Simulation summary

* Y3AlO6 (R-3): G0W0 with spin-orbit coupling calculated VBM–CBM gap 7.04 eV